rev-vdW-DF2 predicts that Ru(EtCp)2 adsorbed on Al-terminated RuAl(100) precovered with 1.9 (EtCp) per nm² (1.61 nm² surface supercell) (remark: this method missed its lab check on clean surfaces; the layer has a lower arrangement that the search missed) has a surface binding energy of the adsorbate, E_b (negative if bound) of -0.89 eV and a weakening of adsorption relative to the clean surface (positive if weaker) of -0.15 eV. PBEsol ΔSCF on r2SCAN+rVV10 geometries gives an N atom (bonded to 2 C and Si, and to Si of the surface; one of 2 alike) of intact adsorbed SiH(NMe2)3 on bare (0001) β-Si3N4 (surface coverage 0.67 nm⁻²) (remark: its lab check passed, but had no case like this; the surface is metastable, as it has a lower form; at best metastable, as a reacted form is lower) a binding energy E_b of the nitrogen 1s level with respect to the vacuum level of the surface without adsorbates (calibrated to one measured line) of 405.92 eV and a N 1s CLS relative to the substrate component of 3.10 eV. r2SCAN on HSE06 geometries predicts that the titanium–magnesium complex (TiIn–MgIn) in c-indium oxide (charge state +1, total spin 1/2, In sites with CN = 6 (avg. In–O 2.18 Å) and CN = 6 (avg. 2.19 Å), point group ≈ C1) (remark: a lower, rearranged state exists) has a net spin magnetization summed over all In sites of -0.01 electrons, a net spin magnetization summed over all Mg sites of 0.00 electrons, a net spin magnetization summed over all O sites of 1.06 electrons and a net spin magnetization summed over all Ti sites of -0.05 electrons. DFT-r2SCAN gives a nitrogen–aluminum divacancy (VN–VAl) in wurtzite aluminum nitride (space group P6_3mc, #186) (total spin moment of 1 μB in the +1 charge state and 0 μB in the 0 charge state, with a metastable structure in the 0 charge state) (remark: this method missed its lab check) a (+/0) level relative to the valence band maximum of 1.24 eV and a (+/0) level's depth below the conduction band minimum of 3.67 eV. DFT-PBEsol predicts that centrosymmetric orthorhombic (Pbcn) Hf0.5Zr0.5O2 with Ba dopants on 6.25% and W dopants on 6.25% of the metal sites (0 GPa, Hf14Zr14Ba2W2O64 quasirandom supercell, single configuration) (remark: not checked against measurements) has a ΔE vs. Pca2_1 of 20.6 meV per formula unit. r2SCAN+rVV10//rev-vdW-DF2 gives Si2H6* + Br* → SiH3SiH2* + HBr* on Si-terminated tetragonal MoSi2(112) at a precoverage of 6.5 Br/nm² (1.24 nm² surface supercell) (remark: the same calculation in rev-vdW-DF2 missed its lab check on clean surfaces' barriers; the layer has a lower arrangement that the search missed; the barrier may be too high, as the path starts above the reactants' lowest state; the surface itself rearranges; the layer rearranges into a higher form than its reference, and a lower one may exist) an E_TS(covered) − E_TS(clean), both relative to the gas phase of 1.37 eV. rev-vdW-DF2 gives HCHO(ads) → CH2(ads) + O(ads) on Mo(110) at a N(CH3)2 precoverage of 4.5 nm⁻² (1.12 nm² surface supercell) (remark: this method missed its lab check on clean surfaces' barriers; the layer rearranges into a higher form than its reference, and a lower one may exist) an energy barrier for the surface reaction from the adsorbed initial state of 0.72 eV, a reverse activation energy relative to the separately adsorbed products of 2.38 eV and an E_TS(covered) − E_TS(clean), both relative to the gas phase of 0.83 eV. r2SCAN on r2SCAN+rVV10 geometries predicts that a C atom (in C3H10NOSn; bonded to 3 H and N; one of 2 alike) of the adsorbed product of the step O-SnMe(NMe2)2* + H2O → O-SnMe(NMe2)(OH)* + HNMe2 (earlier: SnMe(NMe2)3 binds at O-H and loses NMe2 as HNMe2) on hydroxylated wz-ZnO(0001) (5.6 μ-OH nm⁻²) (surface coverage 0.92 nm⁻²) (remark: the slab has an unscreened polarization field; the product may have lower forms) has a net Bader charge of the carbon atom in the ground state of 0.31 e, a C Bader charge (core-hole state, incl. hole charge) of -0.79 e and a change in adsorbate Bader electron population from the ground state to the core-hole state (overestimates electron transfer) of 0.18. r2SCAN+rVV10//rev-vdW-DF2 predicts that solid Ta(C5H7N2)5 (C5H7N2 has SMILES Cc1cc(C)[n-]n1) (4 formula units per primitive cell of the P21/c molecular crystal) (remark: the same calculation in rev-vdW-DF2 missed its lab check on differences between like compounds) has a sublimation energy at 0 K without ZPE of 169.1 kJ/mol and a subl. enthalpy (298 K, ΔE_static − 2RT approximation) of 164.1 kJ/mol. HSE06 ΔSCF on r2SCAN+rVV10 geometries predicts that an O atom (bonded to H and C, and to Ti of the surface; donating an H bond to Cl) of intact adsorbed EtOH on chlorinated rutile TiO2(110), with 2.6 terminal Cl and 2.6 bridging Cl per nm² (surface coverage 0.87 nm⁻²) (remark: not checked against measurements) has a core-level O 1s binding-energy shift relative to O bonded to H and C in gaseous EtOH of 0.46 eV. rev-vdW-DF2 predicts that CH2CH2I adsorbed on CH2CHCH2-precovered Rh(111) with 3.0 CH2CHCH2 per nm² (1.01 nm² surface supercell) (remark: this method missed its lab check on clean surfaces; the layer rearranges into a higher form than its reference, and a lower one may exist; an adsorbed state may be short-lived) has an E_f [CH4(g)/HI(g)/H2(g) reference] of 1.06 eV. PBEsol ΔSCF on HSE06 geometries predicts that an O atom (bonded to 1 Si at 1.58 Å and 1 Hf at 2.01 Å with an angle of 117°; 3.4 Å from the defect's centre; 0.3 Å into the amorphous SiO2 from the interface) at an O vacancy with 2 Al in place of 2 Hf beside it (charge +2; 1.2 Å into the monoclinic HfO2 from the interface) in a stack of monoclinic HfO2(001) film on an amorphous SiO2 substrate (remark: atoms' shifts narrowly missed their lab check; one small model of the interface; atoms move off their sites) has an O 1s BE shift vs. the same atom without the defect of -0.09 eV, a ΔE_B^initial(O 1s) vs. the same atom without the defect of -0.18 eV and a contribution of final-state screening to the oxygen 1s XPS shift compared with the same atom without the defect of 0.09 eV. r2SCAN+rVV10 on rev-vdW-DF2 geometries predicts that an ordered monolayer of the carboxylic acid C7H6O2 (R-COOH → RCOO* + ½ H2, R = phenyl) on bare Cu(110) (3.72 molecules per nm², 1 per cell) (remark: not checked against measurements; a thicker slab binds a little more weakly) has a per-molecule reaction energy ΔE_r (from the uncoated surface and gaseous reactant, ΔE_r < 0 favorable) of -1.75 eV. DFT-HSE06 predicts that strontium at the zirconium position (SrZr) in monoclinic zirconia (total spin moment of 0 μB in the 0 charge state and 1 μB in the -1 charge state, with a metastable structure in the 0 charge state) (remark: one charge is never the lowest (negative U); such values missed their lab check) has an accepting-mode phonon energy ħΩ for charge state 0, along the 0/-1 configuration coordinate of 56 meV, a reorganization energy in charge state -1, from the optimized geometry of charge state 0 of 4.04 eV, a HR factor, q = -1, starting at the q = 0 geometry of 100 and an accepting-mode phonon energy ħΩ for charge state -1, along the 0/-1 configuration coordinate of 37 meV. harmonic transition-state theory on optB88-vdW//rev-vdW-DF2 gives the reaction AlH(CH3)2* → Al(CH3)2* + H* on Al-terminated γ-TiAl(110) precovered with 3.7 CH3CH(CH3)O per nm² (1.37 nm² surface supercell) (remark: the same calculation in rev-vdW-DF2 missed its lab check on clean surfaces' barriers; the layer rearranges into a higher form than its reference, and a lower one may exist; the search may have missed a lower arrangement of the layer; the barrier may be far too high, as the top wasn't joined to the reactant; no saddle, as the path falls straight to the products; further bonds break past the saddle) a log₁₀(k_−1/s⁻¹), reverse step, per site with θ = 1 for each reacting adsorbate, T = 300 °C of -0.4. optB86b-vdW on r2SCAN geometries predicts that germanium at the molybdenum position (GeMo) in molybdenum monocarbide (space group P-6m2, #187) (remark: not checked against measurements) has a solution energy of Ge relative to bulk Ge and bulk Mo of 5.03 eV. transition-state theory on r2SCAN+rVV10 predicts that the ligand transfer Cl* + H(Me2amd) → Me2amd* + HCl (Me2amd = N,N'-dimethylacetamidinate), which hands Me2amd to a top La atom (originally bonded to 8 Cl) on LaCl3 (10-10) surface (surface unit cell of 1.96 nm²) (remark: this method missed its lab check on barriers; a lower path may exist; the products lie above the transition state) has a log10(rate/s⁻¹) per free site, from the gas at 1 Torr and 350 °C of -2.8, a log10 of the rate coefficient in s⁻¹ for crossing the activation barrier from the adsorbed state, 150 °C of -7.2, a log10 of the rate coefficient in s⁻¹ for crossing the activation barrier from the adsorbed state, 250 °C of -3.3 and a log10 of the rate coefficient in s⁻¹ for crossing the activation barrier from the adsorbed state, 350 °C of -0.7. r2SCAN molecular dynamics predicts that the recoil ejection of HfF from the surface of fluorinated m-HfO2 (001) slab, 7.6 bridging F/nm², then 0.9/nm² O each exchanged for 2 F (outward-normal kick to the whole HfF group incl. shared ligands, 5 Hf-O, 1 Hf-F and 1 F-Hf bonds to the surface, Hf 2.23 Å below the highest atom, 1.06 nm² cell, 0 K, one trajectory, 27.05 eV recoil) has a ΔE_pot(t = 217.55 fs) of 15.07 eV, a ΔE_pot(t = 243.5 fs) of 14.75 eV and a ΔE_pot(t = 268.82 fs) of 15.95 eV. r2SCAN-D4/SMD//B3LYP-D4 predicts that the aqueous oxidation of the Ge-H bond of GeH(SiH3)2-H (a cluster model of SiGe) by H2O2 with F⁻ (3 further explicit waters, etchant at 1 mol/L, its parts already together, one-step oxidation) (remark: this method missed its lab check; B3LYP-D4 and ωB97M-V disagree, so the saddle may be misplaced; ωB97M-V's barriers for Ge and SiGe are far above those from measured etch rates) has a Gibbs free energy barrier at 25 °C (largest rise from the reactants or any preceding minimum) of 92.4 kJ/mol and a log10(k_Eyring/s⁻¹) per bond at 25 °C with 1 mol/L pre-associated etchant of -3.4. DFT-r2SCAN gives Fe replacing Ga near the interface of an amorphous HfO2 layer on amorphous InGaZnO4 (2.9 Å into the a-InGaZnO4 from interface 1) (remark: one site in one model; shallow levels aren't counted) an equilibrium trap charge state with E_F at E_v of a-InGaZnO4 of 1 e and a stable charge state at the CBM of amorphous InGaZnO4 of 0.00 e. r2SCAN+rVV10 gives the reaction Si-Si + CH3OH → Si-OCH3 + H-Si of one molecule with one Si-Si bond in amorphous Si:H at 10 at.% H concentration (cell composition H12Si108) (at one 2.45 Å bond picked for a low transition state, with the attacked Si bonded to 1 H and 3 Si, and the leaving Si to 4 Si at angles of 109°, 119° and 122° to the bond) (remark: barely checked against measurements; a learned potential made the glass; some cells of the glass have a lower form; probably about 0.2 eV too low, to judge by coupled cluster on molecules) a transition-state energy relative to the gas-phase molecule and pristine glass of 0.64 eV. r2SCAN+rVV10 gives the reaction Si-OH + H2S → Si-SH + H2O of one molecule with one Si-OH bond in amorphous SiO2 network averaging 1/6 OH group per Si atom (model stoichiometry Si36O75H6) (for a representative 1.61 Å bond between the Si under attack (bound to 4 O) and the leaving-group O (bound to 1 H and 1 Si, bond angle 117°)) (remark: the glass is a bond-switching model) a ZPVE contribution to the reactant-complex energy (w.r.t. the infinitely separated molecule and glass) of 0.09 eV and a ZPE correction to the reaction energy (relative to the free gas and the empty glass, by-product removed to the gas phase) of 0.03 eV. HSE06 on r2SCAN geometries gives an extra Ir atom in amorphous Y2Si2O7 (charge +1, Fermi level at mid-gap, mean over cells' lowest sites) (remark: not checked against measurements; a learned potential made the glass; the glass settled further in some cells) an E_sol (ref. free Ir atom) of -3.42 eV. DFT-r2SCAN predicts that a Zn atom (bonded to 3 O; 3.69 Å from the defect) at an O vacancy (charge 0; the missing O was bonded to 3 In and 1 Zn; nearest metals In at 2.2 Å, In at 2.3 Å, Zn at 2.4 Å, Zn at 3.2 Å and Zn at 3.2 Å) in amorphous oxide with a metal composition of In:Ga:Zn = 2:1:3 (remark: not checked against measurements; a learned potential made the glass; it may ionize in a larger cell; includes a lasting rearrangement of the glass; with the core hole its sign may differ) has a Zn 1s BE shift (initial state only) vs. mean Zn BE of the defect-free film of 0.38 eV and a Zn 1s BE shift (initial state only, same atom, defective minus pristine) of -0.62 eV. r2SCAN+rVV10 predicts that the band of the antisymmetric C-H stretch of CH2 bonded to C and Ru (2 modes per cell) at the reacting site after the step Ru(dmbd)(CO)3 → Ru(dmbd)(CO)2* + CO (dmbd = 2,3-dimethylbutadiene) on hydroxylated α-Al2O3(0001) slab bearing 15.3 bridging OH per square nanometer of surface (1.4 nm² supercell) (remark: the product may have lower forms) has a d_avg of the bonds involved in the stretching mode of 1.089 Å and a bond-parallel Cartesian force constant k_∥ between the two bonded atoms of 31.2 eV/Å². r2SCAN+rVV10 gives the reaction O-H* + BCl3 + NH3 → O-BCl2* + NH3·HCl (first ligand exchange) on (101) face of α-cristobalite (SiO2) bearing 4.9 single silanols (≡Si–OH) per square nanometre (1.63 nm² surface cell) (remark: the saddle covers only a later part of the step; charges from the smooth valence density) a Bader atomic charge on the reacting O centre at the saddle point of -1.62 e, a Bader atomic charge on the reacting H centre at the saddle point of 0.56 e, a Bader atomic charge on the reacting B centre at the saddle point of 2.20 e, a Bader atomic charge on the reacting Cl centre at the saddle point of -0.74 e and a Bader atomic charge on the reacting N centre at the saddle point of -1.32 e. DFT-HSE06 predicts that Mn on Ga's site next to Si on Ga's site in wurtzite GaN (space group P63mc) (charge 0, spin 5/2, about Cs symmetry, nucleus: Ga with 4 N at 1.91 to 1.96 Å, 3.2 Å from the atom with the most spin, mean of 2 alike) (remark: the isotropic part lacks core polarization) has a ⁶⁹Ga principal hyperfine coupling constant (smallest in magnitude) of 7.00 MHz, a ⁶⁹Ga A-tensor eigenvalue of intermediate magnitude of 7.75 MHz and a largest-magnitude principal value of the ⁶⁹Ga hyperfine tensor of 9.12 MHz. DFT-r2SCAN predicts that an added Zn atom in TaN (space group P-62m) (having taken the site of one N, which it pushed off) has a q_Bader(Zn) of -0.60 e, a Zn magnetic moment of 0 Bohr magnetons, a V_rel of 17.4 Å^3, a minimum Zn-N distance of 1.96 Å and a minimum Zn-Ta distance of 2.32 Å. DFT-HSE06 predicts that Ge_i diffusion in wurtzite beryllium oxide (path: the lowest for long-range travel within one plane, charge 0) (remark: not checked against measurements) has an activation energy for migration of 0.86 eV. RPBE//r2SCAN+rVV10 predicts that the ligand transfer O* + NbCl5 → O-NbCl4* + Cl*, which hands Cl to a top Y atom (originally bonded to 5 O) on bare bixbyite-type Y2O3(111) (surface unit cell of 1.94 nm²) (remark: not checked against measurements; the ligand ends on another atom) has a reaction energy ΔE_r from the isolated reactants to the product of -2.70 eV and a lowest reaction energy found among the sites, separated reactants to product of -3.02 eV. r2SCAN + Landauer transport predicts that Co substituting for Al at the Σ5 (310)[001] symmetric tilt grain boundary in θ-CuAl2 (1.1 solute atoms per nm²) (remark: this method missed its lab check on pure metals' clean boundaries; may include another fault beside the boundary; may not be converged) has an impurity-induced excess boundary resistance (resistance × area) of 0.129 fΩ m², a specific resistance of 0.631 fΩ m², an average electron reflection coefficient of 36.9 % and an areal Landauer conductance of 0.5843 ×10¹⁵ S/m². RPBE//r2SCAN+rVV10 predicts that the reaction BCl3(g) → BCl2* + Cl* (dissociative adsorption) at the two atoms of the upper terrace's last dimer (bare Si and bare Si) on otherwise H-covered Si(001)-(2×1) with SB steps (rebonded) (surface cell area 4.73 nm²) (remark: r2SCAN+rVV10 missed its lab check on barriers; a bare dimer is flat rather than buckled in some state; a barrierless path may exist) has an activation energy from the adsorbed state of -0.03 eV, an E_TS − E(separated reactants) of 0.24 eV, an activation energy for the back reaction of 1.93 eV and an overall reaction barrier, maximum energy rise from any state to a subsequent state of 0.27 eV.